| formula | symmetry | case | theory | remark | result | measured |
|---|---|---|---|---|---|---|
| RhCo | R-3m | (10-10) surface, 4.6 Å film | PBE | - | magnetic moment 1.38 Bohr magnetons per atom | - |
| B1 BaO | - | Cl$_\text{O}$ defect, 1 in 16 | r2SCAN | - | a 5.589 Å; ⟨d⟩ from the doped site to its 6 NNs 3.014 Å; per-atom volume change ΔV/V$_{0}$ 2.568 % | - |
| W3S4Se2 | Cm | sheet, 2 layers | GLLB-SC | - | calculated E$_{g}$ (direct) 1.719 eV | - |
| PtPdF$_{6}$ | R$\bar{3}$ | (11$\bar{2}$0)-oriented surface, 10.5 Å film | PBEsol | doubtful: it includes the strain energy of another functional's geometry | surface formation energy 0.53 J/m^2 | - |
| NiPdSi$_{2}$ | P2$_{1}$/m | (010)-oriented surface, 10.2 Å film | PBEsol | - | average nearest-neighbor distance 2.294 Å; vertical distance between the film's topmost and bottommost nuclei 8.347 Å; min. internuclear distance 2.207 Å | - |
| SnZn$_{2}$GeO$_{6}$ | R3 | neutral Zn$_\text{Ge}$ defect, 40-atom cell, from the pure elements | PBE | - | formation energy E$_{f}$ 3.94 eV | - |
| MnS$_{2}$ | Pa$\bar{3}$ | - | PBE | - | E$_{form}$ -0.47 eV/atom | MnS2 (hauserite, Pa-3): formation enthalpy -223.8 kJ/mol (298.15 K) |
| NiCoGe$_{2}$ | Pmc2$_{1}$ | - | PBEsol | - | mean density of states in a window of roughly ±0.2 eV centred on E$_{F}$ 0.379 states/eV per atom | - |
| NbCrC$_{2}$ | - | (11$\bar{2}$0) slab, about 7 Å thick (on the ordered crystal's own axes), with Hf for the outermost Cr | PBE | doubtful | average nearest-neighbor distance 2.076 Å; vertical height h between the lowest and highest atoms 6.135 Å; d$_{NN}$ between a substituted site and the rest of the film 2.161 Å | - |
| LiCl | R$\bar{3}$m | S$_\text{Cl}$ defect, under +1% of biaxial strain in the (111) plane, 3.7% S | PBE+D4 | - | calculated largest E$_{g}$ near the Fermi energy 5.034 eV; calculated energy separation between the highest filled and lowest empty states 0.266 eV | undoped LiCl (NaCl structure, Fm-3m): band gap 9.5 eV (approximate value) |
| AlGa$_{3}$N$_{4}$ | P3m1 | (11$\bar{2}$0)-oriented surface, 8.0 Å film | PBE | - | EA 3.95 eV | - |
| B1 AlN | - | (110)-oriented surface, 5.7 Å film | PBE+D3(BJ) | - | IP 4.60 eV | AlN (P63mc): ionisation energy 9.5 eV (air-exposed epitaxial film, unchanged after sputter and anneal, synchrotron ARUPS) |
| Ag$_{8}$SrBa$_{3}$As$_{8}$ | I4/mmm | - | PET-OMAD-S (machine-learned potential) | - | largest normal-mode wavenumber at the simulation cell's Brillouin-zone center 187.0 cm^-1; energy relative to the composition-weighted average of BaAg$_{2}$As$_{2}$ and SrAg$_{2}$As$_{2}$ in their I4/mmm forms 1.882 meV atom⁻¹ | - |
| Ti$_{2}$ZrN$_{3}$ | Immm | (001)-oriented surface, 9.3 Å film | PBE | - | average nearest-neighbor distance 2.105 Å; vertical distance between the film's topmost and bottommost nuclei 7.732 Å; min. internuclear distance 2.035 Å | - |
| Al$_{2}$Ga$_{2}$Sr | Imm2 | neutral Ga$_\text{i}$ defect, 25-atom cell | PBEsol | - | largest host-atom relaxation distance 1.143 Å | - |
| AlInO$_{3}$ | R3c | neutral H$_\text{i}$ defect, 40-atom cell, from the pure elements | PBE | - | formation energy E$_{f}$ 1.91 eV | - |